alpha-quartz SiO2 (P3221), Sn on Si's site next to interstitial F, in its lowest form at each charge by DFT-r2SCAN (remark: not checked against measurements) -> relaxation volume for q = -1, EF at the VBM 36.7 Å³, ΔV_rel (q = -1, EF = EC) 21.7 Å³, slope of defect formation energy vs. (001) biaxial tensile strain, charge state -1, Fermi level at VBM -204 meV/%, minimum ∂E_form/∂ε over orientations, uniaxial tension along [100] with lateral relaxation, charge state -1, Fermi level at Ev -122 meV/%, maximum strain derivative of the defect formation energy over orientations, uniaxial tension along [100], charge state -1, Fermi level at the VBM -65 meV/%
monoclinic HfO2 (#14), Nb–N defect pair (Nb_Hf–N_O), lowest-energy configuration for each charge state by DFT-r2SCAN (remark: not checked against measurements) -> Ω_rel at q = 0 -1.7 Å³, formation energy sensitivity to equibiaxial tensile strain in the (001) plane for the defect with charge 0, ∂E_form/∂ε 54 meV/%, formation energy change per unit tensile strain under [100] uniaxial stress, defect charge 0 13 meV/%
wurtzite AlN, Sc–Hf defect pair (Sc_Al–Hf_Al), lowest-energy configuration for each charge state by DFT-HSE06 (remark: not checked against measurements) -> Ω_rel at q = 0 16.6 Å³, formation energy sensitivity to equibiaxial tensile strain in the (001) plane for the defect with charge 0, ∂E_form/∂ε -366 meV/%, rate of change of the formation energy with uniaxial-stress tensile strain along [100], q = 0, lowest value over orientations -143 meV/%, strain derivative of the defect formation energy for uniaxial stress along [100] (tensile strain positive), charge state 0, maximum over defect orientations -113 meV/%
4H-SiC, vacancy–Ti defect pair (V_Si–Ti_Si), lowest-energy configuration for each charge state by DFT-r2SCAN (remark: not checked against measurements) -> relaxation volume for q = -2, EF at the VBM 8.1 Å³, ΔV_rel (q = -2, EF = EC) 7.4 Å³, slope of defect formation energy vs. (001) biaxial tensile strain, charge state -2, Fermi level at VBM -162 meV/%, minimum ∂E_form/∂ε over orientations, uniaxial tension along [100] with lateral relaxation, charge state -2, Fermi level at Ev -85 meV/%, maximum strain derivative of the defect formation energy over orientations, uniaxial tension along [100], charge state -2, Fermi level at the VBM -55 meV/%
MgO (Fm-3m), interstitial Ar, in the lowest form on its migration path by DFT-PBEsol (remark: a rival form or path lies close; not checked against measurements) -> Ω_rel at q = 0 34.3 Å³
α-Al2O3, vacancy–Y defect pair (V_O–Y_Al), lowest-energy configuration for each charge state by DFT-HSE06 (remark: not checked against measurements) -> relaxation volume for q = +1, EF at the VBM 9.6 Å³, ΔV_rel (q = +1, EF = EC) 17.8 Å³
zincblende ZnSe (#216), vacancy–Li defect pair (V_Se–Li_Zn), lowest-energy configuration for each charge state by DFT-HSE06 (remark: not checked against measurements) -> relaxation volume for q = -1, EF at the VBM -17.8 Å³, ΔV_rel (q = -1, EF = EC) -29.3 Å³, lowest (most negative or least positive) strain derivative of the formation energy among defect orientations, (001) biaxial tension, charge state -1, Fermi level at the valence band maximum 42 meV/%, largest (most positive) strain derivative of the formation energy among defect orientations, (001) biaxial tension, charge state -1, Fermi level at the valence band maximum 92 meV/%, minimum ∂E_form/∂ε over orientations, uniaxial tension along [110] with lateral relaxation, charge state -1, Fermi level at Ev 15 meV/%, maximum strain derivative of the defect formation energy over orientations, uniaxial tension along [110], charge state -1, Fermi level at the VBM 78 meV/%
diamond-cubic Ge (#227), In–vacancy pair (V_Ge–In_Ge), lowest-energy configuration for each charge state by DFT-HSE06 (remark: the spin is unsure) -> relaxation volume for q = -1, EF at the VBM -16.0 Å³, ΔV_rel (q = -1, EF = EC) -24.1 Å³, slope of defect formation energy vs. (001) biaxial tensile strain, charge state -1, Fermi level at VBM 94 meV/%, minimum ∂E_form/∂ε over orientations, uniaxial tension along [110] with lateral relaxation, charge state -1, Fermi level at Ev -7 meV/%, maximum strain derivative of the defect formation energy over orientations, uniaxial tension along [110], charge state -1, Fermi level at the VBM 99 meV/%